Simulation summary

HfTaO4 in P2/m by r2SCAN+D3(BJ) → average distance from Hf to its 6 nearest neighbors 2.085 angstrom
HfSnS4 in No. 12 by r2SCAN+D3(BJ) → average distance from Hf to its 6 nearest neighbors 2.550 angstrom
Cr2HfZrTa2C6 in No. 25, superlattice period 1 + 1 by GGA-PBEsol → average distance from Hf to its 6 nearest neighbors 2.240 angstrom